Crystal	Case	Theory	Remark	log10 of the complex formation constant at 25 °C
displacement of one H₂O from [Co(H₂PO₄)(H₂O)₅]²⁺(aq) by H₂PO₄⁻(aq) to form [Co(H₂PO₄)₂(H₂O)₄]⁺(aq)	ligand, in any protonation state: phosphate	LC-ωPBE-D3(BJ)/SMD//B3LYP-D4 with no outer waters	the same calculation in ωB97M-V/SMD missed its lab check; the method's mean absolute error on like measurements is 10.4 log units	11.9